Simulation summary

EV93 predicts that the magnesium aluminum selenide MgAl₂Se₄ (I-42m) has a mean high-frequency relative permittivity of 5.067, a n_avg (long-wavelength limit, mean over directions) of 2.251 and a birefringence (ne − no) of -0.087.
PBEsol gives the tantalum silicide Ta₂Si (I4/mcm) a formation energy of -0.60 eV atom⁻¹. Experimentally, it has a formation enthalpy of -127 kJ/mol, or -0.438 eV/atom (298 K).
LDA predicts that the Ti-Ni compound TiNi (Pmma) (on the lattice of TiPd) has a density of states N(E) averaged over approximately EF ± 0.2 eV of 1.248 states/eV per atom and a Fermi velocity averaged over the Fermi surface of 2.478 10⁵ m/s.
TM predicts that NaIF₂ (P6₃/mmc) has a V/N of 20.4 Å³/atom.
PET-OMAD-S (machine-learned potential) gives the tantalum tungsten boride TaW₂B₆ (R-3m) (-1.5% uniaxial strain along [11-20]) (remark: without LO-TO splitting) a highest optical phonon frequency at Γ of 909 cm⁻¹.
HSE06 predicts that the molybdenum palladium silicide Mo₂PdSi₃ (Amm2) (on the lattice of Mo2GeSi3) has a lowest optical-branch frequency at the BZ center (negative for an imaginary mode) of 35.82 cm⁻¹.
MACE-MPA-0 (machine-learned potential) gives the chromium chloride CrCl₃ (R-3c) (on the lattice of MoCl3) (remark: without LO-TO splitting) a highest optical phonon frequency at Γ of 285 cm⁻¹.
PBEsol predicts that CaRuGa2 (P4/mmm) has a density of states N(E) averaged over approximately EF ± 0.2 eV of 0.331 states/eV per atom, a Fermi velocity averaged over the Fermi surface of 5.079 10⁵ m/s, a Hill-averaged shear modulus GH of 57.44 GPa, an aggregate Young's modulus Y (VRH) of 143.3 GPa, an elastic stiffness constant C11 of 165.0 GPa and an elastic stiffness constant C12 of 67.89 GPa.